Simulation summary

We ran r2SCAN ΔSCF on an In atom (with a share of the trapped electrons; neighbours O at 2.19, 2.33, 2.37 and 2.40 Å; nearest metal Zn at 2.68 Å; 2.04 Å from the defect) at an O vacancy holding one H (charge -1; as H on metal; the missing O was bonded to 1 In, 1 Ga and 2 Zn; nearest metals Ga at 2.0 Å, In at 2.1 Å, Zn at 2.3 Å, Zn at 2.4 Å and In at 3.6 Å) in amorphous InGaZnO4 (remark: not checked against measurements; a learned potential made the glass; it may ionize in a larger cell; metals trap two of the electrons, and in HSE06 such forms are almost never as stable as charge +1; without the cell's charged background, about 0.2 eV higher per unit of positive charge) and found that its ΔEB(In 3d) with respect to the pristine-film In average is -0.40 eV.